According to LDA, SnSiS2Se2 (space group P-1) has a calculated VBM–CBM gap of 0.00 eV.